Calculated properties

Within PBEsol, NaZrReH6 (space group F-43m, cubic) is found to have a (∂Eg/∂T)_V at T ≈ 300 K (fixed cell) of -0.952 meV/K, a PBEsol high-frequency dielectric constant of 9.4, a static dielectric constant (PBEsol) of 21.6 and a ⟨ħω⟩ of the polar modes (PBEsol) of 33 meV.
Within PBEsol, SrHBr (space group P4/nmm) is found to have a (∂Eg/∂T)_V at T ≈ 300 K (fixed cell) of -0.622 meV/K, a PBEsol high-frequency dielectric constant of 4.1, a static dielectric constant (PBEsol) of 9.9 and a ⟨ħω⟩ of the polar modes (PBEsol) of 36 meV.
BeNH (space group P4/nmm) was studied in PBEsol, where its (∂Eg/∂T)_V at T ≈ 300 K (fixed cell) equals -0.180 meV/K, its PBEsol high-frequency dielectric constant equals 3.4, its static dielectric constant (PBEsol) equals 5.5 and its ⟨ħω⟩ of the polar modes (PBEsol) equals 121 meV.
Within PBEsol, matlockite-type CaHBr is found to have a (∂Eg/∂T)_V at T ≈ 300 K (fixed cell) of -0.621 meV/K, a PBEsol high-frequency dielectric constant of 4.1, a static dielectric constant (PBEsol) of 8.5 and a ⟨ħω⟩ of the polar modes (PBEsol) of 43 meV.